* Be1 Cd1 P4 Si2 [No. 82]: HSE06 theoretical least direct gap 2.05 eV
* K2MoS4 (potassium tetrathiomolybdate) [No. 62]: HSE06 theoretical least direct gap 2.17 eV, theoretical band gap with spin-orbit coupling 2.17 eV
* Ga2 Ge1 Mg1 N4 [No. 31]: HSE06 theoretical least direct gap 3.63 eV
* Ga3 N1 O3 [No. 166]: HSE06 theoretical least direct gap 3.44 eV, theoretical band gap with spin-orbit coupling 3.44 eV, density 6.28 g/cm³, energy above competing phases 54 meV/atom
* Y4Al2O9 (YAM) [No. 14]: r2SCAN theoretical least direct gap 5.09 eV
* Ba3 Lu2 O6 [No. 139]: HSE06 theoretical least direct gap 3.89 eV, density 7.18 g/cm³, energy above competing phases 21 meV/atom
* Lu2 Mo4 O15 [No. 14]: HSE06 theoretical least direct gap 5.01 eV, density 4.88 g/cm³, energy above competing phases 21 meV/atom
* Al1 Cu2 In1 Te4 [No. 82]: HSEsol theoretical least direct gap 1.58 eV, density 5.76 g/cm³, energy above competing phases 2 meV/atom